Calculated properties

crystal, space group, functional, result
La2Ni, P-62m, r²SCAN, R(450 nm) 54 %; R(550 nm) 59 %; R(633 nm) 56 %; R(650 nm) 55 %
BaGa4O7, P63/m, r²SCAN shifted to the HSE06 gap, direct optical absorption onset E_onset at 1 μm⁻¹ 5.01 eV; computed absorption onset energy minus bandgap 0.12 eV; direct optical absorption onset E_onset at 10 μm⁻¹ 5.71 eV; coefficient of direct absorption for 589 nm light 0.00 per μm; ideal solar cell efficiency for a 0.5 μm thick absorber with direct absorption only 0.0 %
TaRhPtZn, I-4m2, r²SCAN, formation energy from the elements -0.7 eV/atom
K5V3Cl12, P-62m, r²SCAN+U+rVV10, avg. Bader vol. (K) 19.8 Å³; avg. Bader vol. (V) 11.0 Å³; avg. Bader vol. (Cl) 30.2 Å³
zirconium fluoride, No. 68, r²SCAN, r2SCAN band gap before spin-orbit correction 6.28 eV
CaMg6Al, No. 38, r²SCAN, average Bader charge of Ca 1.17 e; average Bader charge of Mg 0.28 e; average Bader charge of Al -2.79 e
TbYbS3, No. 63, r²SCAN shifted to the HSE06 gap, refractive index na at 589 nm 1.53; refractive index along the b axis at 589 nm 2.43; refractive index nc at 589 nm 1.46
Ag3(PO4)2, No. 14, r²SCAN shifted to the HSE06 gap, "refractive index along the b axis at 589 nm 3.35; refractive index n at 15° from [100] (λ = 589 nm) 3.27; refractive index (589 nm, 21° from c) 3.17"
NbNi14Cu, P4/mmm, r²SCAN, niobium site moment -0.15 Bohr magnetons
ThZnPN, R-3m, r²SCAN, volume 18 Å^3/atom
TmRh3B, Pm-3m, r²SCAN, nearest-neighbour Rh–B distance 2.07 Å; nearest-neighbour Tm–Rh distance 2.93 Å
YPt4Ga2Al, R-3m, r²SCAN, Al-site Vzz -0.21 ×10²¹ V/m²; Al quadrupolar asymmetry parameter ηQ 0.00; absolute value of eQV_zz/h at the aluminum nucleus 0.730 MHz; highest NQR transition frequency for Al 0.219 MHz
Cs2PbI3Cl, No. 71, r²SCAN+rVV10 shifted to the HSE06 gap, computed absorption onset energy minus bandgap 0.00 eV; direct optical absorption onset E_onset at 10 μm⁻¹ 3.14 eV; coefficient of direct absorption for 589 nm light 0.00 per μm; ideal solar cell efficiency for a 0.5 μm thick absorber with direct absorption only 12.3 %
CsRb2IrH6, No. 225, r²SCAN shifted to the HSE06 gap+SOC, refractive index in the long-wavelength limit 1.85; electronic dielectric constant 3.42; index of refraction n for 589 nm light 1.90; reciprocal dispersive power 25; direct optical absorption onset E_onset at 1 μm⁻¹ 4.39 eV; computed absorption onset energy minus bandgap 0.16 eV
KBa2CrCl8, No. 2, r²SCAN+U+rVV10, hole effective mass at 3° from [011] 10 m0; hole effective mass at 24° from [11−1] 19 m0; mh at 26° to the (100) plane normal 35 m0
Ca3PdSi3, C2/m, r²SCAN, volume 22 Å^3/atom
CaNb3S6, P6322, r²SCAN, ρλ figure of merit along the worst transport axis 139 ×10⁻¹⁶ Ω m²
C13H10BrF3N2O2, No. 2, r²SCAN+rVV10, nearest-neighbour H–N distance 1.02 Å; nearest-neighbour C–H distance 1.08 Å; nearest-neighbour C–O distance 1.22 Å; nearest-neighbour C–F distance 1.33 Å; nearest-neighbour C–N distance 1.33 Å; NN C–C separation 1.39 Å
Na3AgHf2Se6, C2/m, r²SCAN, average Bader charge of Na 0.86 e; average Bader charge of Ag 0.42 e; average Bader charge of Hf 2.15 e; average Bader charge of Se -1.22 e
Sr2Pd4AgGe3, P-4m2, r²SCAN, perceptual lightness L* 81; CIELAB a* 0.00; b* 18; C*ab 18
BiNbO4, C2/c, r²SCAN shifted to the HSE06 gap, refractive index in the long-wavelength limit 2.41; electronic dielectric constant 5.80; index of refraction n for 589 nm light 2.51; long-wavelength birefringence 0.153; optical birefringence at 589 nm 0.195; reciprocal dispersive power 18
IrAuSb4, No. 14, r²SCAN, computed energy band gap 0.0 eV
Ni2Pt2GeSi, No. 99, r²SCAN, ρλ figure of merit along the worst transport axis 34.0 ×10⁻¹⁶ Ω m²
C13H13ClN2OS, No. 2, r²SCAN+rVV10, volume 11 Å^3/atom